With ωB97X-D3(BJ), we obtain for the gas-phase formation of MoO2(SiCl3)Br and SiBrCl3 from MoO2Br2 and Si2Cl6 by silylation a new Si–Br bond length in the second product of 2.18 Å, a Mayer bond order of the second product's new silicon–bromine bond of 1.25 and a net charge on Si in the second product from Hirshfeld population analysis of 0.32 e.